Computed values

[PBEsol] KYCdN2 in P-4m2: ρ_calc = 4.085 g/cm^3, mean NN distance = 2.443 Å, unit-cell parameter a = 4.148 Å, cell length c = 6.342 Å, ⟨d⟩ from the K site to its 6 NNs = 3.058 Å